Simulation summary

* S (P3221), +4.5% biaxial strain in the (11-20) plane: HSE06+D3 theoretical E_gap 2.9 eV [experiment: unstrained S (Fddd): band gap 2.65 eV (298 K)]
* Al8Cu3CoRu4 (Amm2, No. 38): PET-OMat-S (machine-learned potential) ΔHf -0.5 eV atom⁻¹
* Si2CGe (Cm, No. 8), (001)-plane biaxial strain: -1.5%: DFT-LDA density of states within about 0.4 eV of the Fermi energy 0.145 states/eV per atom
* C6H14Cl4CoP2 (P2_1/c, No. 14): r2SCAN+D3(BJ) (remark: doubtful) CBM effective mass 7.56 m_0